Within r2SCAN+rVV10, the reaction Si-O + HCl → Si-Cl + H-O of one molecule with one Si-O bond in amorphous Si₂₈B₆P₄O₇₅ (BPSG, 3 B : 2 P : 14 Si) (product structure from scission of a representative 1.6 Å bond in a 138° Si–O–Si bridge, target Si originally bound to 4 O, departing O to 2 Si) (remark: the glass is a bond-switching model; the attacked bond doesn't fully break) is found to have a distance between the attacked Si and the leaving O of 1.81 Å, a Si(attacked)–Cl(molecule) distance of 2.19 Å, a r(Cl_mol···H_transferred) of 2.45 Å and a r(leaving O···transferred H) of 1.08 Å.
Within r2SCAN+rVV10, the reaction Si-O + HCl → Si-Cl + H-O of one molecule with one Si-O bond in amorphous La2Si2O7 (at one 1.63 Å bond picked for a low product, with the attacked Si bonded to 4 O, and the leaving O to 1 Si and 3 La at angles of 86°, 89° and 155° to the bond, in the product) (remark: a learned potential made the glass; other bonds change too; the molecule falls apart with no barrier) is found to have a distance between the attacked Si and the leaving O of 3.53 Å, a Si(attacked)–Cl(molecule) distance of 2.13 Å, a r(Cl_mol···H_transferred) of 2.83 Å and a r(leaving O···transferred H) of 0.97 Å.
The reaction Si-O + H2 → Si-H + H-O of one molecule with one Si-O bond in densified SiO₂ glass (encounter complex before reaction at one typical 1.63 Å bond, first shell of attacked Si: 4 O, of departing O: 2 Si, angle at O 131°) was studied in r2SCAN+rVV10 (remark: the glass is a bond-switching model), where its distance between the attacked Si and the leaving O equals 1.63 Å, its internuclear distance r between the target silicon and the molecule's hydrogen atom that attacks it equals 5.01 Å, its d(H_attacking–H_transferred) equals 0.74 Å and its r(leaving O···transferred H) equals 5.50 Å.
The reaction Si-O + H2S → Si-SH + H-O of one molecule with one Si-O bond in organosilicate glass (SiCOH) in porous form (methyl:Si = 2:3, cell formula Si₂₇C₁₈O₄₅H₅₄) (at one typical 1.61 Å bond of the attacked SiO4 unit, leaving O shared by 2 Si with a bond angle of 149°, transition-state values) was studied in r2SCAN+rVV10 (remark: the glass is a bond-switching model), where its distance between the attacked Si and the leaving O equals 1.87 Å, its Si(attacked)–S(molecule) distance equals 2.57 Å, its r(S_mol···H_transferred) equals 1.72 Å and its r(leaving O···transferred H) equals 1.10 Å.
The reaction Si-O + H2 → Si-H + H-O of one molecule with one Si-O bond in amorphous-phase Hf₂Si₂O₅N₂ (unreacted molecule next to one representative bond, d(Si–O) = 1.63 Å, ∠Si–O–Si = 132°, attacked Si bound to 1 O + 3 N, leaving O to 2 Si) was studied in r2SCAN+rVV10 (remark: a learned potential made the glass), where its distance between the attacked Si and the leaving O equals 1.63 Å, its internuclear distance r between the target silicon and the molecule's hydrogen atom that attacks it equals 3.61 Å, its d(H_attacking–H_transferred) equals 0.76 Å and its r(leaving O···transferred H) equals 2.74 Å.
The reaction Si-O + H2 → Si-H + H-O of one molecule with one Si-O bond in boron-doped amorphous silica (4 B per 15 Si, Si₃₀B₈O₇₂ supercell) (product structure from scission of a representative 1.62 Å bond in a 136° Si–O–Si bridge, target Si originally bound to 4 O, departing O to 2 Si) was studied in r2SCAN+rVV10 (remark: the glass is a bond-switching model), where its distance between the attacked Si and the leaving O equals 2.91 Å, its internuclear distance r between the target silicon and the molecule's hydrogen atom that attacks it equals 1.46 Å, its d(H_attacking–H_transferred) equals 3.36 Å and its r(leaving O···transferred H) equals 0.97 Å.
Within r2SCAN+rVV10, the reaction Si-O + H2 → Si-H + H-O of one molecule with one Si-O bond in amorphous SiOₓ with x = 1.75 (modelled as Si40O70) (at one 1.62 Å bond picked as typical, with the attacked Si bonded to 4 O, and the leaving O to 2 Si at an angle of 125° to the bond, in the product) (remark: the glass is a bond-switching model) is found to have a distance between the attacked Si and the leaving O of 2.35 Å, an internuclear distance r between the target silicon and the molecule's hydrogen atom that attacks it of 1.45 Å, a d(H_attacking–H_transferred) of 2.06 Å and a r(leaving O···transferred H) of 0.97 Å.